Calculated properties

Crystal  Space group  Theory  Result
cubic strontium yttrium niobate (Sr₂YNbO₆)  Pn3̄  r2SCAN meta-GGA  n-type DOS effective mass 3.9 m₀; effective density of states in the conduction band at 300 K 1.9e+20 cm^-3; energy separation to the next conduction band 0.00 eV; effective mass of holes 3.2 m₀; density-of-states mass md* for holes 7.2 m₀; effective density of states in the valence band at 300 K 4.9e+20 cm^-3
La3MnO6  Cmc21  HSE06 hybrid DFT  largest unsigned sphere-projected magnetic moment among manganese sites 3.15 Bohr magnetons
rhombohedral MnIn₂GeO₆  R3  HSE06 hybrid DFT  calculated band gap 2.03 eV
orthorhombic BaLa₂Se₄  Cmcm  r2SCAN + SOC  energy separation of the spin-split valence bands 0.00 meV; α (VB spin splitting) 0.00 eV Å; conduction-band spin splitting 0.00 meV; conduction band spin splitting parameter αc 0.00 eV Å
orthorhombic Y₂GeP  Cmcm  r2SCAN meta-GGA  spectral reflectance R(λ) at 450 nm 42 %; spectral reflectance R(λ) at 550 nm 36 %; spectral reflectance R(λ) at 633 nm 37 %; spectral reflectance R(λ) at 650 nm 38 %
hexagonal MgRhGa  P6̄2m  r2SCAN meta-GGA  unscreened free-electron (Drude) plasma energy 5.26 eV; lowest bulk plasmon energy 14.93 eV; localized surface plasmon resonance quality factor −ε1/ε2 at 633 nm 0.61; solar absorptance of an opaque sample 32 %; light transmittance τv of a 10 nm layer 27 %; hyperbolic bandwidth 0.00 eV
C11H12O3  C2  r2SCAN+rVV10  splitting of the top two valence bands 0.31 eV
In5GaS7  P21/m  r2SCAN shifted to the HSE06 gap  static refractive index n(0) 2.84; ion-clamped dielectric constant 8.05; n at 589 nm 3.18; optical anisotropy Δn in the long-wavelength limit 0.047; 589 nm birefringence 0.124; E_onset (direct absorption, α = 1/μm) 1.73 eV
monoclinic K₃BiCd₂O₆  C2/m  r2SCAN shifted to the HSE06 gap  static refractive index n(0) 1.95; ion-clamped dielectric constant 3.81; n at 589 nm 2.02; optical anisotropy Δn in the long-wavelength limit 0.081; 589 nm birefringence 0.092; E_onset (direct absorption, α = 1/μm) 3.11 eV
C16H11Cl4CsO6  P-1  r2SCAN+rVV10  m*e (∥ layers) 2.9 m₀; n-type DOS effective mass 4.3 m₀; effective density of states in the conduction band at 300 K 2.3e+20 cm^-3; energy separation to the next conduction band 0.04 eV; effective mass of holes 5.8 m₀; hole effective mass parallel to the layers 4.0 m₀
monoclinic LiAcI₄  C2/m  r2SCAN+rVV10 shifted to the HSE06 gap  static refractive index n(0) 1.99; ion-clamped dielectric constant 3.96; n at 589 nm 2.06; optical anisotropy Δn in the long-wavelength limit 0.063; 589 nm birefringence 0.074; constringence 21
rhombohedral AgPb₂PuO₆  R3  r2SCAN meta-GGA  conduction-band effective mass parallel to the ab plane 13 m₀